crystal, system, theory, remark, shortest Ti-Ti distance within the cluster [Å], shortest distance to a surface Co atom [Å], net Bader charge on the cluster [e], net Hirshfeld spin moment on the cluster [μB], adhesion energy against the free cluster frozen in this shape (positive if bound) [eV]
"Ti_4 cluster on the bare CoSi2(111) surface, Si-Co-Si trilayer termination", most favorable lying-down configuration, r²SCAN+rVV10, the flat form isn't level, 2.54, 2.32, 3.80, 1.0, 17.70